Computed values

formula  space group  case  functional  remark  result
Mg2Mo3O8  P63mc  Zn substituting for Mo, 1 in 6  PBEsol+DMFT  doubtful: a label or description may not fit the structure that was computed  maximum PM-phase persistent d-shell moment 0.061 μB; largest instantaneous d-shell magnetic moment 1.587 μB
Ti4CrAlN2  P-6m2, no. 187  neutral missing Al atom, supercell of 32 atoms  PBEsol+DMFT  -  maximum PM-phase persistent d-shell moment 3.194 μB; largest instantaneous d-shell magnetic moment 3.566 μB
Co5B2P  Fmmm, no. 69  -  PBEsol+DMFT  -  maximum PM-phase persistent d-shell moment 0.338 μB; largest instantaneous d-shell magnetic moment 1.457 μB
B1 niobium carbide  -  substitutional Bi on the Nb site, 1 of 16 replaced  PBEsol+DMFT  -  maximum PM-phase persistent d-shell moment 0.100 μB; largest instantaneous d-shell magnetic moment 1.656 μB
Co3Ga2SnGe  C2/c, no. 15  -  PBEsol+DMFT  -  maximum PM-phase persistent d-shell moment 0.282 μB; largest instantaneous d-shell magnetic moment 1.381 μB; quasiparticle mass enhancement 1.482
(001)-oriented GdFeO3-type bismuth manganite surface  -  film thickness 8.1 Å  PBEsol+DMFT  -  maximum PM-phase persistent d-shell moment 3.899 μB; largest instantaneous d-shell magnetic moment 3.984 μB
YMnSiN  P4/nmm  -  PBEsol+DMFT  -  maximum PM-phase persistent d-shell moment 1.408 μB; largest instantaneous d-shell magnetic moment 2.285 μB; quasiparticle mass enhancement 3.747
(100)-oriented TiFe2Co5 surface  I4/mmm, no. 139  film thickness 3.9 Å  PBEsol+DMFT  -  maximum PM-phase persistent d-shell moment 2.657 μB; largest instantaneous d-shell magnetic moment 2.833 μB
Sc2MnTeO8  Cmmm, no. 65  -  PBEsol+DMFT  -  maximum PM-phase persistent d-shell moment 2.996 μB; largest instantaneous d-shell magnetic moment 3.189 μB
(010)-oriented SrAgCrTe3 surface  P2_1/m, no. 11  film thickness 4.2 Å  PBEsol+DMFT  -  maximum PM-phase persistent d-shell moment 3.626 μB; largest instantaneous d-shell magnetic moment 3.822 μB
MnPt14Pd  P4/mmm, no. 123  neutral missing Pt atom (site 4 of 5), supercell of 32 atoms  PBEsol+DMFT  -  maximum PM-phase persistent d-shell moment 3.967 μB; largest instantaneous d-shell magnetic moment 4.066 μB
Co2FeAl  Fm-3m  -  PBEsol+DMFT  -  maximum PM-phase persistent d-shell moment 2.564 μB; largest instantaneous d-shell magnetic moment 2.776 μB
CsCl-type NiMn  -  -  PBEsol+DMFT  -  maximum PM-phase persistent d-shell moment 3.537 μB; largest instantaneous d-shell magnetic moment 3.688 μB
FeCo4  P-6m2, no. 187  -  PBEsol+DMFT  -  maximum PM-phase persistent d-shell moment 0.992 μB; largest instantaneous d-shell magnetic moment 2.069 μB
Hf5Ti2C7  C2/m  neutral Hf vacancy (site 1 of 3), 42-atom cell  PBEsol+DMFT  -  maximum PM-phase persistent d-shell moment 0.059 μB; largest instantaneous d-shell magnetic moment 1.470 μB
Ca2FeSbO6  P2_1/c, no. 14  -  PBEsol+DMFT  not the ground state  maximum PM-phase persistent d-shell moment 4.701 μB; largest instantaneous d-shell magnetic moment 4.729 μB
CoNiAgCu  Pmm2, no. 25  substitutional Cd on the Ag site, 1 of 8 replaced  PBEsol+DMFT  -  maximum PM-phase persistent d-shell moment 1.462 μB; largest instantaneous d-shell magnetic moment 1.796 μB
RuP3  P-1  (001) surface, 18.1 Å film  PBEsol+DMFT  -  maximum PM-phase persistent d-shell moment 0.082 μB; largest instantaneous d-shell magnetic moment 1.431 μB; quasiparticle mass enhancement 1.058
Hf2TiNi  P4/mmm, no. 123  substitutional Zr on the Hf site, 1 of 16 replaced  PBEsol+DMFT  -  maximum PM-phase persistent d-shell moment 0.099 μB; largest instantaneous d-shell magnetic moment 1.640 μB
Rb2KRhCl6  P-3m1, no. 164  neutral missing Cl atom, supercell of 30 atoms  PBEsol+DMFT  -  maximum PM-phase persistent d-shell moment 0.899 μB; largest instantaneous d-shell magnetic moment 1.227 μB
VS  P-6m2  (11-20) surface, 7.8 Å film  PBEsol+DMFT  -  maximum PM-phase persistent d-shell moment 2.041 μB; largest instantaneous d-shell magnetic moment 2.584 μB
D03 triiron aluminide  -  substitutional Pt on the Fe site (next to 4 Al and 4 Fe), 4.17% Pt-doped  PBEsol+DMFT  -  maximum PM-phase persistent d-shell moment 2.359 μB; largest instantaneous d-shell magnetic moment 2.638 μB
ordered RuCoSi0.75Ge0.25  Pm, no. 6  -  PBEsol+DMFT  -  maximum PM-phase persistent d-shell moment 0.497 μB; largest instantaneous d-shell magnetic moment 1.508 μB; quasiparticle mass enhancement 1.550
HfMnAu4  P4/mmm, no. 123  -  PBEsol+DMFT  -  maximum PM-phase persistent d-shell moment 3.837 μB; largest instantaneous d-shell magnetic moment 3.931 μB